{"compound": "bare monoclinic HfO2(001)", "system": "surface Hf atom (bonded to 5 O, and to O of the adsorbate; 0.8 Å below the adsorbate-free surface's top heavy atom) beside intact adsorbed MeOH, coverage 0.95 per nm²", "method": "r2SCAN on r2SCAN+rVV10 geometries", "remark": "the surface is metastable, as it has a lower form; at best metastable, as a reacted form is lower", "Bader charge on Hf in the ground state [e]": 2.62, "Bader charge of Hf with the core hole (hole charge included) [e]": 2.75}